Simulation summary

HSE06 run on ordered Sc0.75In0.25N (space group #65) finished: calculated band gap = 1.88 eV
LDA run on Co2WHfSi2 (space group #26) (remark: doubtful: it includes the strain energy of another functional's geometry) finished: ΔE_f = -0.73 eV per atom
PBE run on α-lithium aluminate, (11-20) surface, 5.7 Å thick film finished: valence band maximum below the vacuum level = 6.00 eV
BLYP run on willemite-II Si3N4 (space group I-43d), Al substituting for Si, 8.33% Al finished: net spin magnetization integrated over the cell = 0.997 μ_B, maximum site-projected spin moment = 0.066 μ_B
PBE+D3(BJ) run on ZrBaTe6 (space group #38), free-standing 2D crystal, 1 ML (remark: doubtful) finished: vacuum work function = 4.38 eV
PBEsol run on Au4NI (space group #119), (100) surface, 14.4 Å thick film finished: vacuum work function = 4.38 eV
HSE06 run on antifluorite lithium selenide, (111) surface, 10.3 Å thick film finished: calculated smallest valence-to-conduction band gap at the same k-point = 4.017 eV
r2SCANh run on ordered Mg0.5Cd0.25Zn0.25O (space group #99) finished: calculated width of the largest electronic gap close to E_F = 1.722 eV, calculated occupied-unoccupied gap = 1.722 eV
PET-OMAD-S (machine-learned potential) run on TaGe2 (space group P6222), (0001) surface, 6.7 Å film finished: specific surface energy = 1.77 J/m²
r²SCAN run on Pb3C2Ge (space group #156), (11-20) surface, 8.0 Å thick film finished: valence band maximum below the vacuum level = 4.31 eV
r²SCAN run on LaGeSn (space group #119), (100) surface, 6.5 Å thick film finished: specific surface energy = 0.84 J/m²
PBE run on ordered SrTe0.75Se0.25 (space group #221) finished: B_0 = 36 GPa
PBEsol run on C54 titanium disilicide (space group #70), (010) surface, 10.3 Å thick film (remark: doubtful: it includes the strain energy of another functional's geometry) finished: specific surface energy = 2.15 J/m²
PBE+D3 run on ordered Mg0.75Cd0.25O (space group #221) finished: Debye temperature (elastic) = 633.8 K
vdW-DF2 run on MnP-type nickel monosilicide, (110) surface, 7.0 Å thick film (remark: doubtful: it includes the strain energy of another functional's geometry) finished: specific surface energy = 1.68 J/m²
HSE06 run on ordered Si0.5Sn0.5 (space group #25) finished: calculated band gap = 0.36 eV